Computed values

gas-phase bond fission of FeF(CO)3 yielding Fe(CO)3 + F
functional: CCSD(T)//ωB97X-D3(BJ)
remark: not checked against measurements; some of this molecule's thresholds have a large triples correction; a ground state's spin is unsure; spin-contaminated
bond dissociation energy (BDE) at 0 K: 4.46 eV

perovskite SrZrO3 with 2 substitutional In_Zr and 1 V_O in 8 formula units, unstressed, most stable arrangement identified, Pm space group, pseudo-cubic notation with a ≤ b ≤ c
functional: PBEsol on r2SCAN+rVV10 geometries
remark: this method missed its lab check
ε∞,aa: 4.46
ε∞ along b: 4.65
high-frequency relative permittivity parallel to the c axis: 4.65

amorphous Ga2O3, Ga atom (bonded to 4 O; 3.07 Å from the defect) at an O vacancy holding one H (charge +1; as H on metal; the missing O was bonded to 3 Ga; nearest metals Ga at 2.0 Å, Ga at 2.0 Å, Ga at 2.2 Å, Ga at 3.1 Å and Ga at 3.3 Å)
functional: LAK on r2SCAN geometries
remark: such values missed their lab check; a learned potential made the glass
nuclear quadrupole coupling constant C_Q of ⁷¹Ga: -18.9 MHz

CF2 adsorbed on α-cristobalite SiO2(101) with 4.9 OCH3 per nm², coverage 0.61 per nm², intact
functional: r2SCAN+rVV10
remark: distant slab atoms move, so it may depend on the cell's size; at best metastable, as a reacted form is lower in r2SCAN+rVV10
Bader charge on the adsorbate (net, positive for electron loss): -0.02 e
adsorption-induced vacuum level shift: 0.06 eV

adsorbed HCl on the aluminum-terminated (001) surface of θ-phase CuAl2 precovered by 19.2 hydrogen atoms per square nanometer, simulation cell of 1.46 nm² in the surface plane
functional: rev-vdW-DF2
remark: this method missed its lab check on clean surfaces
adsorption energy E_ads (negative = bound): -0.16 eV

PbZrO3 (space group Pbam), Mo on Pb's site, on the 4h site with 8 O neighbours at a mean 2.73 Å
functional: HSE06 hybrid DFT
remark: this charge state isn't settled
Mo–O nearest-neighbour bond length for charge +4: 1.70 Å
off-center displacement of Mo (charge state +4): 0.81 Å
Mo–O nearest-neighbour bond length for charge +3: 1.70 Å
off-center displacement of Mo (charge state +3): 0.77 Å
Mo–O nearest-neighbour bond length for charge +2: 1.96 Å
off-center displacement of Mo (charge state +2): 0.62 Å

interfacial Ga in the Cu(111)/Ti-TiN(111) coincidence interface (Ti-terminated TiN), on the most strongly compressed Cu site, 0.66 nm²/solute, 4:3 matched surface cells, rotated 30°, TiN strained by -2.4%/-2.4%
functional: r2SCAN meta-GGA
remark: not checked against measurements; an idealized interface, with no sites tried inside the TiN
segregation energy from substitutional solution in bulk copper (negative when the solute is bound): -0.02 eV

the gas-phase addition RuOF4 + H2S → Ru(OH)(SH)F4
functional: transition-state theory with Eckart tunneling on PBE0-D3(BJ)//ωB97X-D3(BJ)
remark: not checked against measurements; spin-contaminated; needs a change of spin, so may be far slower; another path, which needs no crossing of spins, may set the rate; a far lower saddle may exist; may be far slower at low pressure
log10 of the triplet-channel high-pressure limiting rate coefficient in cm³ molecule⁻¹ s⁻¹ at 100 °C: -21.0
log10 of the triplet-channel high-pressure limiting rate coefficient in cm³ molecule⁻¹ s⁻¹ at 200 °C: -19.3
log10 of the triplet-channel high-pressure limiting rate coefficient in cm³ molecule⁻¹ s⁻¹ at 300 °C: -18.1
log10 of the triplet-channel high-pressure limiting rate coefficient in cm³ molecule⁻¹ s⁻¹ at 400 °C: -17.2